Q: What does PBEsol give for TaPd (P4/nmm)?
A: The B_0 is 227 GPa.

Q: What does r2SCAN give for the (010) surface of Sr2ReN3 (C2/c, monoclinic)?
A: The E_surf is 0.8 J/m2.

Q: What does r2SCAN give for Gd2RuGa4Sn2 (I4/mmm, tetragonal)?
A: The B_0 is 80 GPa.

Task: estimate the RPBE result for the (10-14) surface of Sc2AsS (R-3m).
Answer: ΔE_N (RPBE) 0.84 eV

Task: estimate the r2SCAN0 result for SrSnF6 (Fm-3m, cubic).
Answer: calculated energy band gap 9.6 eV

Task: estimate the r2SCAN+rVV10 result for the (110) surface of Mg4Al (Immm).
Answer: E_surf 0.7 J/m2

Q: What does r2SCAN give for the (01-1) surface of RuIn32As7P24 (P1, triclinic)?
A: The E_surf is 0.6 J/m2.

Q: What does r2SCAN give for ErPd2Si2 (I4/mmm, tetragonal)?
A: The E_form is -1.0 eV per atom.

Q: What does r2SCAN give for SrLaCuS3 (Pnma, orthorhombic)?
A: The B_0 is 68 GPa.

Q: What does r2SCAN give for La6BO6N3 (Cmcm, orthorhombic)?
A: The shear modulus G is 58 GPa and the Young's modulus is 152 GPa.

Task: estimate the r2SCAN result for Ce2Te3 (Pnma).
Answer: atomic volume 34 Å³ per atom

Q: What does r2SCAN give for Ta2V3Os (R-3m, rhombohedral)?
A: The shear modulus G is 105 GPa and the Young's modulus is 275 GPa.